Computed values

Compound	Symmetry	System	Method	Theoretical minimum vertical band gap [eV]
potassium yttrium tetrafluoride	R-3m	-	PBE0@PBE	10.24
Ti2Se3S	-	sheet, +4.5% biaxial strain in its plane	DFT (PBE)	0.752